First-principles data

r2SCAN+rVV10 predicts that a Ti atom (in Cl3Ti; bonded to 3 Cl, and to 2 O of the surface) of the adsorbed product of the step O-H* + TiCl4 → O-TiCl3* + HCl on hydroxylated anatase TiO₂ (001) facet with 4.7 singly coordinated OH groups per nm² (coverage 0.78 per nm²) (remark: the real surface's full reconstruction is left out; the product may have lower forms) has a d_min(Ti–Cl) of 2.19 angstrom, a distance from Ti to its farthest bonded Cl neighbor of 2.34 angstrom, a minimum Ti–O bond distance to the substrate of 1.81 angstrom, a longest Ti–O bond length to the surface of 1.98 angstrom and a Δz above the uppermost heavy atom of the adsorbate-free surface of 0.9 angstrom. r2SCAN+rVV10 gives a Ti atom (bonded to 4 Cl, and to 4 Al of the surface) of intact adsorbed TiCl4 on pristine Al(111) (coverage 0.91 per nm²) a d_min(Ti–Cl) of 2.30 angstrom, a distance from Ti to its farthest bonded Cl neighbor of 2.49 angstrom, a minimum Ti–Al bond distance to the substrate of 2.72 angstrom, a longest Ti–Al bond length to the surface of 3.08 angstrom and a Δz above the uppermost heavy atom of the adsorbate-free surface of 2.3 angstrom.